Computed values

GaAl4InN6 (Cm, No. 8) was studied in optB86b-vdW (remark: doubtful: it includes the strain energy of another functional's geometry), where its enthalpy of mixing ΔH_mix from the Cm end members InGa5N6 and InAl5N6 equals -5.412 meV atom⁻¹.
Within r2SCAN+D3(BJ), Ga3Al2InN6 (Cm, No. 8) (remark: doubtful: it includes the strain energy of another functional's geometry) is found to have an enthalpy of mixing ΔH_mix from the Cm end members InGa5N6 and InAl5N6 of -4.554 meV atom⁻¹.
Ga2Al3InN6 (Cm, No. 8) was studied in optB86b-vdW (remark: doubtful: it includes the strain energy of another functional's geometry), where its enthalpy of mixing ΔH_mix from the Cm end members InGa5N6 and InAl5N6 equals -1.218 meV atom⁻¹.